Computed values

alpha-cristobalite SiO2 (P41212, #92) was studied in WC, where its calculated widest gap in the density of states around E_F equals 5.657 eV and its calculated HOMO-LUMO energy gap ΔE_HL equals 5.657 eV. Experiment gives SiO2 (phase not stated) a band gap of 8.95 eV.
Within DFT (LDA), Si is found to have a bulk modulus B of 97 GPa. As measured, it has a bulk modulus of 98 GPa (cubic diamond, 298 K).